MACE-MPA-0 (machine-learned potential) gives La3LuAg4O4 (I4mm, tetragonal) a ΔEf of -2.11 eV atom⁻¹. r²SCAN gives NiAu2Zn (P4/mmm, tetragonal) a ΔEf of -0.12 eV atom⁻¹. MACE-MPA-0+D3(BJ) (machine-learned potential) predicts that ScOBr (Imma, orthorhombic) has a ΔEf of -2.91 eV atom⁻¹. SevenNet-l3i5 (machine-learned potential) predicts that WNbZrSnS8 (P-1, triclinic) has a ΔEf of -0.80 eV atom⁻¹. GGA-PBEsol gives Sr2AgAuO4 (C2/m, monoclinic) a ΔEf of -1.58 eV atom⁻¹. WC gives Cu3Sc3SiSe8 (P-4, tetragonal) (remark: doubtful: it includes the strain energy of another functional's geometry) a ΔEf of -0.82 eV atom⁻¹. optB88-vdW predicts that Co2PtNi2 (C2/m, monoclinic) (remark: doubtful: it includes the strain energy of another functional's geometry) has a ΔEf of -0.02 eV atom⁻¹. PET-MAD-S 1.6+D3(BJ) (machine-learned potential) predicts that SrAg2SiS4 (I222) has a ΔEf of -1.10 eV atom⁻¹. HSE gives NbAl (Pnma, orthorhombic) a ΔEf of -0.34 eV atom⁻¹. HSE gives CaCo2As2 (P-3m1) a ΔEf of -0.26 eV atom⁻¹. HSE gives Ru3AuAl4 (Pmmm, orthorhombic) (remark: doubtful: it includes the strain energy of another functional's geometry) a ΔEf of -0.85 eV atom⁻¹. PBEsol+D3(BJ) gives AgCu5 (P-62m) a ΔEf of 0.07 eV atom⁻¹. r²SCAN predicts that SrGaH5 (F-43m, cubic) has a ΔEf of -0.24 eV atom⁻¹. r²SCAN gives IrPt4 (I4/m) a ΔEf of 0.05 eV atom⁻¹. rev-vdW-DF2 gives LaTaSi (P4/nmm, tetragonal) (remark: doubtful: it includes the strain energy of another functional's geometry) a ΔEf of -0.49 eV atom⁻¹. r²SCAN gives Al3B2P5 (Imm2, orthorhombic) a ΔEf of -0.44 eV atom⁻¹. MS0 predicts that HfPt6Ga (P4/mmm, tetragonal) (remark: doubtful: it includes the strain energy of another functional's geometry) has a ΔEf of -0.83 eV atom⁻¹. HSE gives RbK2TlBr4 (P2/m, monoclinic) a ΔEf of -1.69 eV atom⁻¹. MACE-MPA-0 (machine-learned potential) gives K2CdZrO4 (I-4, tetragonal) (remark: doubtful: it relaxed to a cell whose proportions differ from the given one's by over 8%) a ΔEf of -2.18 eV atom⁻¹. GGA-PBEsol gives Ni3In2Bi (P6/mmm, hexagonal) a ΔEf of -0.10 eV atom⁻¹. MACE-MPA-0 (machine-learned potential) predicts that Sc3TiIr4 (P4/mmm) (remark: doubtful: it relaxed to a cell whose proportions differ from the given one's by over 8%) has a ΔEf of -0.96 eV atom⁻¹. GGA-PBEsol gives BeCd3Te4 (P3m1, trigonal) a ΔEf of -0.30 eV atom⁻¹. r²SCAN gives Mn3GaN (P4/mmm, tetragonal) (remark: not the ground state) a ΔEf of -0.40 eV atom⁻¹. HSE06+D3(BJ) predicts that GaS (P63/mmc) (remark: doubtful: it includes the strain energy of another functional's geometry) has a ΔEf of -0.48 eV atom⁻¹. In experiments on GaS (hexagonal, P63/mmc), the formation enthalpy is -209.2 kJ/mol (298 K).